{"compound": "Ba2MnN4", "space_group": "Fmmm, No. 69", "method": "r2SCAN", "remark": "doubtful: two programs disagree under PBEsol", "total magnetic moment per atom [Bohr magnetons per atom]": 0.1}
{"compound": "HoAgTe2", "space_group": "P-42_1m, No. 113", "system": "(100) face, 3.5 Å thick film", "method": "r2SCAN", "total magnetic moment per atom [Bohr magnetons per atom]": 1.0}
{"compound": "MnFeIr4Ga8", "space_group": "C2/m, No. 12", "method": "HISS", "total magnetic moment per atom [Bohr magnetons per atom]": 0.4}
{"compound": "MnRu3", "space_group": "Pmmn", "system": "(100) surface, 8.3 Å film", "method": "PBEsol", "total magnetic moment per atom [Bohr magnetons per atom]": 0.3}
{"compound": "BaSr2Fe2SnO9", "space_group": "P-3m1, No. 164", "method": "LDA", "total magnetic moment per atom [Bohr magnetons per atom]": 0.5}
{"compound": "ScHfRuCo", "space_group": "P4mm, No. 99", "method": "HSE06", "remark": "doubtful", "total magnetic moment per atom [Bohr magnetons per atom]": 0.1}
{"compound": "NiFe2Se4", "space_group": "C2/m, No. 12", "system": "(001) face, 15.6 Å thick film", "method": "r2SCAN", "remark": "doubtful", "total magnetic moment per atom [Bohr magnetons per atom]": 0.6}
{"compound": "CoVO4", "space_group": "Cmcm", "system": "(100) surface, 8.1 Å film", "method": "HSE06", "remark": "doubtful", "total magnetic moment per atom [Bohr magnetons per atom]": 0.2}